At the rev-vdW-DF2 level, ZrF4 [P21/c] shows an energy of a C2/c structure above this one of 0.011 eV/atom and an energy of a P42/m structure above this one of 0.003 eV/atom.